Calculated properties

- elementary step N2H4* + F* → NH2NH* + HF* on Ru(0001): optB88-vdW//rev-vdW-DF2 (remark: not checked against measurements) reaction energy (each species adsorbed separately) 0.10 eV
- reaction RhCp(CO)2* → Rh(cyclo[CCHCHCHCH])(CO)2* + H* on Rh(211): rev-vdW-DF2 (remark: this method puts whole depositions too far uphill; a bond is so stretched that an adsorbate may be little more than its pieces) reaction energy (each species adsorbed separately) 0.12 eV
- pristine C54-TiSi2(001), reaction pyridine → C5H4N* + H* (by C-H scission), 1.57 nm² cell: r²SCAN+rVV10 (remark: not checked against measurements; other bonds change too; the slab has a lower form) reaction energy (from the separated reactants to the adsorbed products) -1.63 eV
- amorphous SiO2 with 4.1 OH per nm², reaction O-H* + Hf(NMe2)4 → O-Hf(NMe2)3* + HNMe2 (Hf(NMe2)4 = tetrakis(dimethylamido)hafnium) at a full inhibitor layer of trimethoxy(phenyl)silane (bound by SiPh(OMe)3 + H* → SiC8H11O2* + CH4O; 2.1 per nm²), 1.45 nm² cell: optB88-vdW//r²SCAN+rVV10 (remark: not checked against measurements; one patch of a glass that a learned potential made; the slab has a lower form) reaction energy (from the separated reactants to the adsorbed products) -1.49 eV, reaction energy (from the separated reactants to the separated products) -1.33 eV
- step in which adsorbed H2O and adsorbed Cl react to give adsorbed HCl and adsorbed OH on Ni/Si-terminated NiSi(111): RPBE//rev-vdW-DF2 (remark: not checked against measurements) reaction energy (each species adsorbed separately) 0.41 eV
- elementary step CH3CH2OH* + F* → CH3CH2O* + HF* on W(110): RPBE//rev-vdW-DF2 (remark: not checked against measurements) reaction energy (each species adsorbed separately) 0.19 eV
- reaction Al(CH3CH(CH2)CH3)(Cp)* → Al(CH3CH(CH2)CH3)* + (Cp)* on Al-terminated RuAl(100): RPBE//rev-vdW-DF2 (remark: this method puts whole depositions too far uphill) reaction energy (each species adsorbed separately) 0.08 eV
- the reaction CHNH2* → CHNH* + H* on Mo(110): rev-vdW-DF2 (remark: not checked against measurements) reaction energy (each species adsorbed separately) -1.14 eV
- OH-terminated amorphous Ta2O5 (4.7 OH nm⁻²), reaction O-H* + Hf(NMe2)4 → O-Hf(NMe2)3* + HNMe2 (Hf(NMe2)4 = tetrakis(dimethylamido)hafnium) at a full inhibitor layer of acetic acid (bound by AcOH + OH* → C2H3O2* + H2O; 3.9 per nm²), less one molecule per cell,, 1.27 nm² cell: rev-vdW-DF2//r²SCAN+rVV10 (remark: not checked against measurements; one patch of a glass that a learned potential made; the slab has a lower form) reaction energy (from the separated reactants to the adsorbed products) -1.97 eV
- cyclo[C(CHCH)CHCHCHCH](ads) + O(ads) → cyclo[C(CHC)CHCHCHCH](ads) + OH(ads) on Co(0001): RPBE//rev-vdW-DF2 (remark: not checked against measurements) reaction energy (each species adsorbed separately) 0.27 eV
- a-SiOCN containing 11 at.% H (Si40O40N18C10H14 cell), reaction Si-O + NH3 → Si-NH2 + H-O of one molecule with one Si-O bond, at one 1.64 Å bond picked as typical, with the attacked Si bonded to 4 O, and the leaving O to 2 Si at an angle of 114° to the bond: r²SCAN on r²SCAN+rVV10 geometries (remark: the same calculation in r2SCAN+rVV10 missed its lab check on reaction energies; the glass is a bond-switching model) reaction energy (from the free gas and the empty glass, negative if favourable) 1.83 eV
- the reaction AlH(Cp)* → AlH* + (Cp)* on Al-terminated Al3Ta(110): r²SCAN+rVV10//rev-vdW-DF2 (remark: this method puts whole depositions too far uphill) reaction energy (each species adsorbed separately) 0.77 eV
- reaction Ta((CH3)3CN)(N(CH3)2)2N* → Ta((CH3)3CN)(N(CH3)2)2* + N* on N-terminated ε-TaN(10-11): optB88-vdW//rev-vdW-DF2 (remark: this method puts whole depositions too far uphill) reaction energy (each species adsorbed separately) -0.27 eV
- the reaction Al(N(CH3)2)3* → Al(N(CH3)2)2* + N(CH3)2* on Al/Sc-terminated Al3Sc(111): rev-vdW-DF2 (remark: this method puts whole depositions too far uphill) reaction energy (each species adsorbed separately) 0.03 eV
- H-covered Si(001)-2×1, strained by +3.0% in its plane, reaction SiH2(g) + H* → SiH3* (insertion in a surface bond) at a surface Si atom, 2.51 nm² cell: r²SCAN+rVV10 (remark: not checked against measurements; a structure isn't fully relaxed) reaction energy (from the separated reactants to the product) -2.98 eV
- IrH(CO)2(a) → Ir(CO)2(a) + H(a) on the Ir(111) facet: RPBE//rev-vdW-DF2 (remark: this method puts whole depositions too far uphill) reaction energy (each species adsorbed separately) 0.03 eV
- non-crystalline Si4O5N2, reaction Si-O + NH3 → Si-NH2 + H-O of one molecule with one Si-O bond, at one 1.61 Å bond picked as typical, with the attacked Si bonded to 3 O and 1 N, and the leaving O to 2 Si at an angle of 149° to the bond: rev-vdW-DF2 on r²SCAN+rVV10 geometries (remark: the same calculation in r2SCAN+rVV10 missed its lab check on reaction energies; a learned potential made the glass; other bonds change too) reaction energy (from the free gas and the empty glass, negative if favourable) 1.62 eV
- SiH2CH3* → SiHCH3* + H* on the Sc/Si-terminated ScSi(010) surface (lattice constants c < a < b): rev-vdW-DF2 (remark: not checked against measurements; the program warned about an electronic state) reaction energy (each species adsorbed separately) -0.10 eV
- OH-terminated amorphous InGaZnO4 (6.9 OH nm⁻²), reaction aniline → NHPh* + H* (by N-H scission), 1.16 nm² cell: HSE06-D3(BJ)//r²SCAN+rVV10 (remark: not checked against measurements; one patch of a glass that a learned potential made; the slab has a lower form) reaction energy (from the separated reactants to the adsorbed products) -1.27 eV
- non-crystalline Al2SiO5, reaction Si-O + HF → Si-F + H-O of one molecule with one Si-O bond, at one 1.64 Å bond picked as typical, with the attacked Si bonded to 4 O, and the leaving O to 1 Si and 1 Al at an angle of 129° to the bond: rev-vdW-DF2 on r²SCAN+rVV10 geometries (remark: the same calculation in r2SCAN+rVV10 missed its lab check on reaction energies; a learned potential made the glass; the search is unsure in glasses with a metal; the molecule splits at another bond first) reaction energy (from the free gas and the empty glass, negative if favourable) 0.40 eV
- amorphous Si3N4 with 4.3 NH2 and 4.3 NH per nm², reaction N-H* + Hf(NMe2)4 → N-Hf(NMe2)3* + HNMe2 (Hf(NMe2)4 = tetrakis(dimethylamido)hafnium) at a full inhibitor layer of butanoic acid (bound by nPrCOOH + NH2* → C4H7O2* + NH3; 4.3 per nm²), less one molecule per cell,, 1.16 nm² cell: HSE06-D3(BJ)//r²SCAN+rVV10 (remark: not checked against measurements; its edge-sharing tetrahedra may be unusually reactive; one patch of a glass that a learned potential made; the separated products may be too high; the slab has a lower form) reaction energy (from the separated reactants to the separated products) 1.14 eV
- non-crystalline ZrSiO4, reaction Zr-O + H2O → Zr-OH + H-O of one molecule with one Zr-O bond, lowest found in a search over such bonds: r²SCAN+rVV10 (remark: this method missed its lab check on reaction energies; a learned potential made the glass; the search is unsure in glasses with a metal; the attacked bond doesn't fully break) reaction energy (from the free gas and the empty glass, negative if favourable) -1.56 eV
- bond-breaking step that turns adsorbed CHNH into adsorbed HCN plus hydrogen adatom on N/Ti-terminated TiN(100): RPBE//rev-vdW-DF2 (remark: not checked against measurements) reaction energy (each species adsorbed separately) 0.97 eV
- the reaction SiH2Cl* → SiHCl* + H* on Si-terminated hexagonal MoSi2(10-11): RPBE//rev-vdW-DF2 (remark: not checked against measurements; a pose with a barely broken bond is lower) reaction energy (each species adsorbed separately) -0.58 eV
- bond-breaking step that turns adsorbed CHNC(CH3)NCH into adsorbed CHNC(CH3)NC plus hydrogen adatom on Al/Co-terminated CoAl(110): r²SCAN+rVV10//rev-vdW-DF2 (remark: not checked against measurements; the slab's lower magnetic state isn't used) reaction energy (each species adsorbed separately) -0.47 eV
- non-crystalline LaAlO3, reaction La-O + HF → La-F + H-O of one molecule with one La-O bond, at one 2.22 Å bond picked for a low product, with the attacked La bonded to 6 O, and the leaving O to 3 La at angles of 118° and 127° to the bond: r²SCAN+rVV10 (remark: this method missed its lab check on reaction energies; a learned potential made the glass; other bonds change too; the search is unsure in glasses with a metal; the molecule falls apart with no barrier; the attacked bond doesn't fully break) reaction energy (from the free gas and the empty glass, negative if favourable) -2.62 eV
- reaction SiH* → H* + Si* on Si-terminated Mo3Si(110): RPBE//rev-vdW-DF2 (remark: not checked against measurements) reaction energy (each species adsorbed separately) 0.16 eV
- amorphous HfO2 with 6.7 OH per nm², reaction O-H* + Hf(MeCp)2Me(OMe) → O-Hf(MeCp)2(OMe)* + CH4 (Hf(MeCp)2Me(OMe) = methoxo(methyl)bis(methylcyclopentadienyl)hafnium) at a full inhibitor layer of butanethiol (bound by BuSH + OH* → C4H9S* + H2O; 3.3 per nm²), 1.19 nm² cell: optB88-vdW//r²SCAN+rVV10 (remark: not checked against measurements; a surface atom is drawn up, over an unknown barrier; one patch of a glass that a learned potential made; the separated products may be too high) reaction energy (from the separated reactants to the separated products) -0.70 eV
- splitting of chemisorbed SiF4 into adsorbed SiF3 and a fluorine adatom on Si-terminated WSi2(112) with the tetragonal structure: r²SCAN+rVV10//rev-vdW-DF2 (remark: not checked against measurements) reaction energy (each species adsorbed separately) -1.12 eV
- hydroxylated α-Al2O3(0001), with 15.3 bridging OH per nm², reaction O-H* + SiH(NMe2)3 → O-SiH(NMe2)2* + HNMe2 (first ligand exchange), 1.37 nm² cell: RPBE//r²SCAN+rVV10 (remark: not checked against measurements) reaction energy (from the separated reactants to the separated products) 0.29 eV, reaction energy (from the separated reactants to the adsorbed products, before desorption) 0.73 eV, desorption energy of the gaseous product -0.45 eV
- clean Cu(111) surface, reaction AlH3(NMe3) → AlH2(NMe3)* + H* (AlH3(NMe3) = trihydrido(trimethylamine)aluminium), 0.88 nm² cell: optB88-vdW//r²SCAN+rVV10 (remark: not checked against measurements) reaction energy (from the separated reactants to the adsorbed products, with the surface annealed) -1.59 eV
- dissociation of adsorbed CH3C(CH2)CH3 into CH3C(CH)CH3* and H* on Al-terminated Al3Ti(110): rev-vdW-DF2 (remark: not checked against measurements) reaction energy (each species adsorbed separately) 0.13 eV